Simulation summary

We ran HSEsol on a slab cut parallel to the (110) plane of AgBr (around 14 angstroms thick, outermost silver swapped out for rubidium) and found that its VBM depth below vacuum is 2.83 eV.

We ran MGGAC on the (010) surface of orthorhombic LiAlSe2 [Pna2_1] (t_film = 12.4 Å) and found that its VBM depth below vacuum is 6.83 eV.

We ran PBEsol on a slab cut parallel to the (11-20) plane of V3PO7 (~8 Å thick, indexed on the ordered crystal's axes, outermost V replaced by Ti) and found that its VBM depth below vacuum is 5.63 eV.

We ran r2SCAN+D4 on the (100) surface of tetragonal Zn3SSe2 [I-4m2] (t_film = 7.8 Å) and found that its VBM depth below vacuum is 6.05 eV.

When a sheet of SrCdAsI [R-3m] (1 layer) is calculated with rVV10, the VBM depth below vacuum is 5.56 eV.

We ran TASK on the (100) surface of orthorhombic MgZn2S2Te [Imm2] (t_film = 6.0 Å) and found that its VBM depth below vacuum is 5.32 eV.

We ran PBEsol on the (001) surface of CaGeO3 perovskite [Pnma] (7.9 Å film) and found that its VBM depth below vacuum is 6.13 eV.

We ran TASK on the (100) surface of monoclinic RbKSb2S4 [C2] (t_film = 11.4 Å) and found that its VBM depth below vacuum is 4.91 eV.

When the (010) surface of orthorhombic YScInN3 [Pmmn] (t_film = 9.4 Å) is calculated with PBEsol, the VBM depth below vacuum is 3.91 eV.

When the (100) surface of orthorhombic InAl2As3 [Pmn2_1] (t_film = 6.2 Å) is calculated with rev-vdW-DF2, the VBM depth below vacuum is 5.26 eV.

When the (010) surface of monoclinic OsBiSe [P2_1/c] (t_film = 16.0 Å) is calculated with HSE06, the VBM depth below vacuum is 4.67 eV.

We ran r2SCAN+D3(BJ) on the (010) surface of monoclinic SrYAuSe3 [P2_1/m] (t_film = 10.2 Å) and found that its VBM depth below vacuum is 5.44 eV.

We ran r2SCAN on the (010) surface of orthorhombic Ba2CaS3 [Immm] (t_film = 12.3 Å) and found that its VBM depth below vacuum is 4.46 eV.

We ran HSE06 on the (010) surface of monoclinic Pb5SSe3Te [Cm] (t_film = 8.7 Å) and found that its VBM depth below vacuum is 5.04 eV.

When the (001) surface of tetragonal ScAgTe2 [P-42_1m] (t_film = 9.1 Å) is calculated with HISS+SOC, the VBM depth below vacuum is 5.95 eV.

We ran AM05 on the (010) surface of monoclinic Cd4HgS4Se [Cm] (t_film = 4.2 Å) and found that its VBM depth below vacuum is 5.79 eV.

We ran r2SCAN on the (100) surface of tetragonal Cd4ZnSeTe4 [I-4m2] (t_film = 9.0 Å) and found that its VBM depth below vacuum is 5.55 eV.

We ran optB86b-vdW on a freestanding sheet of monoclinic HfZrPtSe6 [Cm] (1-layer slab) and found that its VBM depth below vacuum is 5.51 eV.

We ran r2SCAN+rVV10 on the (11-20) surface of rhombohedral CaNiO3 [R-3c] (t_film = 5.3 Å) and found that its VBM depth below vacuum is 5.96 eV.

When the (100) surface of monoclinic Ba2SbSnP [P2_1/m] (t_film = 22.1 Å) is calculated with HSE06, the VBM depth below vacuum is 2.96 eV.

We ran PBEsol on the (100) surface of monoclinic Na2Tl3Br5 [C2/m] (t_film = 12.7 Å) and found that its VBM depth below vacuum is 5.62 eV.

When the (110) surface of monoclinic Mg2TaN3 [C2/c] (t_film = 14.9 Å) is calculated with vdW-DF-C09, the VBM depth below vacuum is 4.17 eV.

We ran r2SCAN+rVV10 on the (110) surface of tetragonal Sc3BC3 [P4/mmm] (t_film = 4.7 Å) and found that its VBM depth below vacuum is 3.57 eV.

When the (010) surface of orthorhombic In3Al2P4As [Imm2] (t_film = 6.1 Å) is calculated with HISS, the VBM depth below vacuum is 5.76 eV.